| Crystal | System | Functional | Remark | Harmonic vibrational frequency [cm-1] | Harmonic vibrational frequency with silicon-30 substituted for the defect's silicon-28 atom [cm-1] |
|---|---|---|---|---|---|
| monoclinic HfO2 | substitutional silicon on the hafnium site paired with substitutional calcium on the hafnium site, charge -2, C1 symmetry, local vibrational mode: the 2nd highest of 2 | DFT (r2SCAN) | its lab check passed, but had no case like this; the structure may be metastable in r2SCAN | 871 | 865 |